{"compound": "(011) slab of non-polar orthorhombic HfO2 (space group 60, Pbcn)", "system": "μ_H2O − E_H2O(gas) = -1.0 eV at 0 K, lowest-energy termination among those considered", "method": "r2SCAN+rVV10", "remark": "this method missed its lab check", "E_s [J m-2]": 1.16}
{"compound": "(110) surface of zinc blende (F-43m) GaN", "system": "μ_H2O − E_H2O(gas) = -1.5 eV at 0 K, lowest-energy termination among those considered", "method": "r2SCAN+rVV10", "remark": "this method missed its lab check", "E_s [J m-2]": 1.34}